Computed values

Free carriers (electrons) in S3Sb2 [P-1, no. 2] was studied in r²SCAN + spin-orbit coupling, where its maximum power factor per unit relaxation time (PF/τ) at 900 K equals 20 ×10¹⁰ W/(m K² s). Within r²SCAN + spin-orbit coupling, free carriers (electrons) in AsTe [P-3m1, no. 164] (remark: The undoped crystal's own electrons and holes change the coefficient by 10 μV/K or more up to 10²⁰ per cm³ at 300 K, up to 10²⁰ at 600 K and up to 10²⁰ at 900 K, and the second set's often at heavier doping and lower temperature too. Those values hang on the overlap, and on giving electrons and holes the same relaxation time. r2SCAN can close a real gap) is found to have a maximum power factor per unit relaxation time (PF/τ) at 300 K of 16 ×10¹⁰ W/(m K² s), a maximum power factor per unit relaxation time (PF/τ) at 600 K of 45 ×10¹⁰ W/(m K² s) and a maximum power factor per unit relaxation time (PF/τ) at 900 K of 76 ×10¹⁰ W/(m K² s). Positive charge carriers (holes) in Ba3Sn2 [P43212, no. 96] was studied in r²SCAN + spin-orbit coupling (remark: The undoped crystal's own electrons and holes change the coefficient by 10 μV/K or more up to 10¹⁹ per cm³ at 600 K and up to 10²⁰ at 900 K, and the second set's often at heavier doping and lower temperature too. Those values, of which some even have their sign reversed, hang on the gap, and on giving electrons and holes the same relaxation time. r2SCAN usually makes a gap too narrow. HSE06 gives these bands a gap of 0.71 eV), where its maximum power factor per unit relaxation time (PF/τ) at 300 K equals 9.7 ×10¹⁰ W/(m K² s), its maximum power factor per unit relaxation time (PF/τ) at 600 K equals 11 ×10¹⁰ W/(m K² s) and its maximum power factor per unit relaxation time (PF/τ) at 900 K equals 12 ×10¹⁰ W/(m K² s). Within r²SCAN + spin-orbit coupling, positive charge carriers (holes) in MgSb4Te7 [P-3m1, no. 164] (remark: The undoped crystal's own electrons and holes change the coefficient by 10 μV/K or more up to 10¹⁸ per cm³ at 300 K, up to 10¹⁹ at 600 K and up to 10²⁰ at 900 K, and the second set's often at heavier doping and lower temperature too. Those values, of which some even have their sign reversed, hang on the gap, and on giving electrons and holes the same relaxation time. r2SCAN can close a real gap. HSE06 gives these bands a gap of 0.12 eV) is found to have a peak τ-scaled power factor σS²/τ at 300 K under the constraint abs(S) ≥ 100 μV K⁻¹ of 2.4 ×10¹⁰ W/(m K² s). Positive charge carriers (holes) in CTlZr2 MAX phase was studied in HSE06 + spin-orbit coupling, where its maximum power factor per unit relaxation time (PF/τ) at 300 K equals 1.5 ×10¹⁰ W/(m K² s). Within HSE06 + spin-orbit coupling, positive charge carriers (holes) in BaBi2O6 [P-31m, no. 162] is found to have a maximum power factor per unit relaxation time (PF/τ) at 600 K of 29 ×10¹⁰ W/(m K² s) and a maximum power factor per unit relaxation time (PF/τ) at 900 K of 28 ×10¹⁰ W/(m K² s). Positive charge carriers (holes) in CaSb4Te7 [P-3m1, no. 164] was studied in HSE06 + spin-orbit coupling, where its maximum power factor per unit relaxation time (PF/τ) at 300 K equals 4.5 ×10¹⁰ W/(m K² s), its maximum power factor per unit relaxation time (PF/τ) at 600 K equals 11 ×10¹⁰ W/(m K² s) and its maximum power factor per unit relaxation time (PF/τ) at 900 K equals 16 ×10¹⁰ W/(m K² s). Positive charge carriers (holes) in B12BaH12 [P31c, no. 159] was studied in r²SCAN + spin-orbit coupling (remark: The holes are so heavy that they may hop rather than move in bands, which the calculation assumes), where its maximum power factor per unit relaxation time (PF/τ) at 300 K equals 11 ×10¹⁰ W/(m K² s).